Simulation summary

- Sn-for-Si substitution in layer 2 of a-Ti0.50(Si,Ge)0.50/Si0.5Ge0.5 interface sample 13 (site 1, NN: 1 Ge + 3 Si): DFT (r2SCAN) volume change on adding the dopant 7.38 Å³, energy retained once the dopant has been removed 0.00048 eV, unsigned residual change in volume following dopant removal 0.029 Å³